Simulation summary

DFT-HSE06 gives substitutional Sn on an In site with added F near the amorphous HfO$_2$/amorphous In$_2$O$_3$ interface (0.3 Å deep in a-In$_2$O$_3$, measured from interface 1) (remark: one site in one model; the glass itself may hold the carrier; includes a wider rearrangement of the stack; involves a charge at which the stack's own anions bond to each other; its depth differs with its charge; this method missed its lab check) a trap energy E$_T$ − E$_V$ for the +2/0 transition, with respect to the a-In$_2$O$_3$ valence band of 1.14 eV.